Computed values

Ba5PdCd2 (space group Fmmm) by r2SCAN -> formation enthalpy -0.33 eV atom⁻¹
orthorhombic ReSbO6 (space group Ima2, no. 46) by r2SCAN -> formation enthalpy -1.52 eV atom⁻¹
Mg3FeO4 (space group P-1) by r2SCAN+U -> formation enthalpy -2.63 eV atom⁻¹
ZnTiB2O6 (space group C2/c) by r2SCAN -> formation enthalpy -2.55 eV atom⁻¹
orthorhombic Cs3NbSn5 (space group Cmcm, no. 63) by PBE -> formation enthalpy -0.19 eV atom⁻¹
rhombohedral Zn2P2Se6 (space group R-3, no. 148) by r2SCAN -> formation enthalpy -0.39 eV atom⁻¹
LiBe2P2N5 (space group Cmc21) by r2SCAN -> formation enthalpy -1.06 eV atom⁻¹
WTeSe (space group Pm) by r2SCAN+rVV10 -> formation enthalpy -0.32 eV atom⁻¹